Computed values

Crystal & Symmetry & System & Functional & Remark & Result \\
\hline
Mn2Hf2CSi2 & #139 & spin-restricted & r²SCAN+SOC & - & average DOS within approximately ±0.4 eV of the Fermi level 0.820 states/eV per atom \\
ZrPt6Ag & #38 & - & PBEsol & - & average DOS within approximately ±0.4 eV of the Fermi level 0.775 states/eV per atom; ΔE vs. P4/mmm order 10.21 meV atom⁻¹ \\
ZrNb2WSe8 & #25 & - & LDA & - & average DOS within approximately ±0.4 eV of the Fermi level 0.594 states/eV per atom \\
Ca2PdPt5Al4 & #65 & - & r2SCAN & doubtful & average DOS within approximately ±0.4 eV of the Fermi level 0.251 states/eV per atom \\
Ni5Cu3In4 & #156 & at the lattice parameters of Ni5Ag3In4 & r²SCAN-L & - & average DOS within approximately ±0.4 eV of the Fermi level 0.673 states/eV per atom \\
MoCo2Pt & #139 & at 5 GPa & PBEsol & - & average DOS within approximately ±0.4 eV of the Fermi level 1.173 states/eV per atom; highest spin moment of any atom 0.882 Bohr magnetons \\
MnFe8Pt3Pd4 & #99 & - & optB88-vdW & - & average DOS within approximately ±0.4 eV of the Fermi level 0.880 states/eV per atom; spin polarization near the Fermi level -31.78 %; highest spin moment of any atom 3.010 Bohr magnetons \\
MoTi2SnS8 & #156 & - & rVV10 & - & average DOS within approximately ±0.4 eV of the Fermi level 0.343 states/eV per atom; Voigt–Reuss–Hill shear modulus 22.41 GPa; isotropic Young's modulus in the Voigt–Reuss–Hill (VRH) scheme 57.08 GPa; C11 137.0 GPa; C12 31.16 GPa; C13 13.65 GPa \\